{"formula": "BaSr3C8 (barium strontium carbide)", "sg": "C2", "xc": "r²SCAN+D3(BJ)-ATM", "remark": "doubtful: it includes the strain energy of another functional's geometry", "enthalpy of mixing ΔH_mix from the C2/c end members BaC2 and SrC2 [meV/atom]": 6.312}
{"formula": "Ba3SrC8 (barium strontium carbide)", "sg": "C2", "xc": "r²SCAN+D3(BJ)-ATM", "remark": "doubtful: it includes the strain energy of another functional's geometry", "enthalpy of mixing ΔH_mix from the C2/c end members BaC2 and SrC2 [meV/atom]": 4.299}